Calculated properties

cubic PtIrSi in F-43m, No. 216, substitutional germanium impurity at the silicon site, 1 out of 8 | HSE | density of electronic states g(E) within roughly 0.4 eV on either side of the Fermi level: 0.259 states/eV per atom
Ni4AlGe in Pmc21, In substituting for Al, 1 in 4 | WC | density of electronic states g(E) within roughly 0.4 eV on either side of the Fermi level: 0.555 states/eV per atom
orthorhombic AlMoSr4O8 in Cmmm, No. 65 | BEEF-vdW | density of electronic states g(E) within roughly 0.4 eV on either side of the Fermi level: 0.274 states/eV per atom | spin polarisation of the electronic states near the Fermi level: 76.49 %
cubic IrMo3 in Pm-3n, No. 223, substitutional cadmium impurity at the molybdenum site, 1 out of 24 | r²SCAN+D3(BJ) | density of electronic states g(E) within roughly 0.4 eV on either side of the Fermi level: 0.917 states/eV per atom
rhombohedral Nb5Zr2C3 in R-3m, No. 166, neutral niobium monovacancy (site 2 of 3), supercell of 40 atoms | r²SCAN | density of electronic states g(E) within roughly 0.4 eV on either side of the Fermi level: 0.685 states/eV per atom
Sr3Rh8B6 in Fmmm, N substituting for B (5-fold site), 1 in 12 | r²SCAN | density of electronic states g(E) within roughly 0.4 eV on either side of the Fermi level: 0.260 states/eV per atom
monoclinic Ga2ZnS4 in Cm, No. 8 | r²SCAN+D3(BJ) | density of electronic states g(E) within roughly 0.4 eV on either side of the Fermi level: 0.085 states/eV per atom
Y5Te in P4/mmm | OFR2 | density of electronic states g(E) within roughly 0.4 eV on either side of the Fermi level: 1.335 states/eV per atom
Rb2LiVF6 in Fm-3m, Co substituting for V, 1 in 4 | MS-PBEl (remark: doubtful: the average over energy may be far from the value at the Fermi level itself, and can even change the other way) | density of electronic states g(E) within roughly 0.4 eV on either side of the Fermi level: 0.332 states/eV per atom | spin polarisation of the electronic states near the Fermi level: 36.39 %
TiTa4NbC6 in P3m1, neutral Ta-on-Nb antisite, 48-atom cell | HSE | density of electronic states g(E) within roughly 0.4 eV on either side of the Fermi level: 0.272 states/eV per atom
orthorhombic Pd3B in Pnma, No. 62, substitutional platinum impurity at the palladium site (13-fold site), 1 out of 24 | rev-vdW-DF2 | density of electronic states g(E) within roughly 0.4 eV on either side of the Fermi level: 0.394 states/eV per atom
TaMoWAl in I4/mmm | optB88-vdW | density of electronic states g(E) within roughly 0.4 eV on either side of the Fermi level: 0.919 states/eV per atom | mixing energy relative to Ta2WAl and Mo2WAl in the P4/mmm structure: 47.32 meV atom⁻¹
monoclinic Al7Ag5 in Pm, No. 6, substitutional gold impurity at the silver site (site 1 of 4), 1 out of 10 | HSE (remark: doubtful) | density of electronic states g(E) within roughly 0.4 eV on either side of the Fermi level: 0.215 states/eV per atom
ZrTiMoIr in F-43m, neutral Mo-on-Ir antisite, 32-atom cell | r²SCAN+SOC | density of electronic states g(E) within roughly 0.4 eV on either side of the Fermi level: 0.749 states/eV per atom
triclinic Pd13Si2 in P-1, No. 2 | vdW-DF2 | density of electronic states g(E) within roughly 0.4 eV on either side of the Fermi level: 0.830 states/eV per atom
trigonal NbZrCN in P3m1, No. 156, substitutional hafnium impurity at the zirconium site (site 3 of 3), dopant: Hf, 16.7% | r²SCAN | density of electronic states g(E) within roughly 0.4 eV on either side of the Fermi level: 0.259 states/eV per atom
InBi in P4/nmm, Mn substituting for In, 1 in 16 | GGA-PBEsol (remark: doubtful: it relaxed to a cell whose proportions differ from the given one's by over 8%) | density of electronic states g(E) within roughly 0.4 eV on either side of the Fermi level: 0.385 states/eV per atom | spin polarisation of the electronic states near the Fermi level: 0.06 % | total spin magnetic moment of the cell: 4.543 Bohr magnetons | maximum local spin moment: 4.225 Bohr magnetons
Y3PtIn5 in P31m, Ge substituting for In (9-fold site), 1 in 15 | GGA-PBEsol | density of electronic states g(E) within roughly 0.4 eV on either side of the Fermi level: 0.341 states/eV per atom
hexagonal Rh6LaGe4 in P-6m2, No. 187, substitutional silicon impurity at the germanium site (9-fold site), dopant: Si, 12.5% | GGA-PBEsol | density of electronic states g(E) within roughly 0.4 eV on either side of the Fermi level: 0.404 states/eV per atom
tetragonal AlWO4 in I41/a, No. 88 | GGA-PBEsol | density of electronic states g(E) within roughly 0.4 eV on either side of the Fermi level: 0.458 states/eV per atom
PdSe2 in Pa-3, Mn substituting for Pd, 1 in 8 | HISS | density of electronic states g(E) within roughly 0.4 eV on either side of the Fermi level: 0.424 states/eV per atom
orthorhombic W3GeSi5 in Fmm2, No. 42 | HSE12s | density of electronic states g(E) within roughly 0.4 eV on either side of the Fermi level: 0.080 states/eV per atom
orthorhombic NiCo3Si2 in Pmn21, No. 31, neutral cobalt-on-silicon antisite (next to 7 Co and 3 Ni), supercell of 24 atoms | r²SCAN | density of electronic states g(E) within roughly 0.4 eV on either side of the Fermi level: 0.499 states/eV per atom | spin polarisation of the electronic states near the Fermi level: -30.61 % | total spin magnetic moment of the cell: 14.95 Bohr magnetons | maximum local spin moment: 2.172 Bohr magnetons
hexagonal Pd3Ca2Sb in P63/mmc, No. 194 | HSE12s | density of electronic states g(E) within roughly 0.4 eV on either side of the Fermi level: 0.421 states/eV per atom